an individual Co adatom on Cu(100) in the presence of 0.25 ML of coadsorbed N was studied in transition-state theory on PBEsol (remark: not checked against measurements; the adatom is metastable, as it's lower once it enters or rearranges the surface; the added element's arrangement is assumed; the prefactor is assumed, and may be tenfold off), where its Γ_hop per path in the easiest direction at 25 °C equals 4.4e+06 s⁻¹, its Γ_hop per path in the easiest direction at 100 °C equals 9.4e+07 s⁻¹, its Γ_hop per path in the easiest direction at 250 °C equals 3.4e+09 s⁻¹ and its Γ_hop per path in the easiest direction at 400 °C equals 2.6e+10 s⁻¹.
Within transition-state theory on r2SCAN+rVV10 with PBEsol's prefactor, a single hydrogen atom on the (110) face of rhodium (remark: this method missed its lab check on barriers; the slab's magnetism may be an artefact) is found to have a Γ_hop per path in the easiest direction at 25 °C of 2.4e+10 s⁻¹, a Γ_hop per path in the easiest direction at 100 °C of 8.6e+10 s⁻¹, a Γ_hop per path in the easiest direction at 250 °C of 3.8e+11 s⁻¹ and a Γ_hop per path in the easiest direction at 400 °C of 8.9e+11 s⁻¹.